{"formula": "Cu2CoO3", "sg": "Pmmn", "xc": "r2SCAN", "density [g/cm³]": 6.44, "energy above competing phases [meV/atom]": 148, "cohesive energy [eV/atom]": 4.35}
{"formula": "Ca2BN2(N3)", "sg": "C2/m", "xc": "r2SCAN+rVV10", "density [g/cm³]": 2.22, "cohesive energy [eV/atom]": 5.23}